First-principles data

With HSE06 with spin–orbit coupling, we obtain for electrons in Be2Ge2AsP3 (space group C2) a (S²σ/τ)_max at T = 300 K subject to abs(S) ≥ 100 μV/K of 5.6 ×10¹⁰ W/(m K² s) and a (S²σ/τ)_max at T = 600 K subject to abs(S) ≥ 100 μV/K of 25 ×10¹⁰ W/(m K² s).